Simulation summary

high quartz (SiO$_2$)
functional: AM05
remark: doubtful: it includes the strain energy of another functional's geometry
energy of formation: -2.63 eV per atom
experiment: SiO2 (phase not stated): formation enthalpy = -910.9 kJ/mol (298 K)

Ag$_2$FBr (Pmmn)
functional: PET-MAD-S 1.6 (machine-learned potential)
volume: 19.3 Å³ per atom

Ba$_2$TiSnO$_6$ (barium titanium tin oxide) (Fm$\bar{3}$m), at 8 GPa
functional: rigid-ion Morse (force field)
volume: 12.8 Å³ per atom

YScSi2O7 (C2), +1.2% biaxial strain in the (001) plane
functional: PET-MAD-S 1.6 (machine-learned potential)
volume: 12.3 Å³ per atom

CoNiAl$_2$ intermetallic (P4/mmm), at 12 GPa
functional: DFT (LDA)
density of states within about 0.2 eV of the Fermi level: 0.511 states/eV per atom
mean Fermi velocity: 4.135 10⁵ m/s

NaNbN2 (R-3m), +2% uniaxial strain along [1-100], other dimensions held
functional: PBE0@PBE
calculated band gap: 2.71 eV

GaAlCO (P3m1), +1.2% uniaxial strain along [0001]
functional: MACE-MPA-0 (machine-learned potential)
remark: doubtful: it relaxed to a cell whose proportions differ from the given one's by over 8%
energy relative to the unstrained cell: 0.305 meV/atom
uniaxial stress, positive in tension: 0.628 GPa

In2AlP2As (P3m1)
functional: DFT-PBE
hole mass (harmonic mean over directions): 0.150 m_e
shear modulus (Hill average): 33.71 GPa
Young's modulus (Hill average): 85.62 GPa
elastic constant C11: 113.5 GPa
elastic constant C12: 39.68 GPa

ZrTiPb$_2$ intermetallic (Pmma)
functional: DFT (LDA)
density of states within about 0.4 eV of the Fermi level: 0.683 states/eV per atom

Pd$_2$CuAl intermetallic (P$\bar{6}$m2), at 4 GPa
functional: r2SCAN+rVV10
density of states within about 0.2 eV of the Fermi level: 0.462 states/eV per atom

W$_2$SSe$_3$ (Pmn2$_1$), -2.25% biaxial strain in the (001) plane
functional: PBE0@PBE
calculated smallest direct gap: 2.137 eV

MnNiSb$_2$S$_6$ (C2)
functional: rev-vdW-DF2
net moment: 0.25 μB per atom

ReSnS$_2$Te$_2$ (Imm2), -0.5% biaxial strain in the (100) plane
functional: DFT-r2SCAN
density of states within about 0.4 eV of the Fermi level: 0.369 states/eV per atom
energy relative to the unstrained cell: 0.352 meV/atom
mean in-plane stress, positive in tension: -0.262 GPa

Al$_3$As$_2$Sb (P3m1), +1% biaxial strain in the (0001) plane
functional: GW (G0W0@PBE)
calculated band gap: 1.13 eV

HfZrS$_4$ (hafnium zirconium sulfide), ultrathin sheet
functional: GLLB-SC
remark: doubtful
mean electron mass: 0.44 electron masses

Pb$_2$OBr$_2$ (Cmmm)
functional: HSE06@PBE
calculated smallest direct gap: 2.288 eV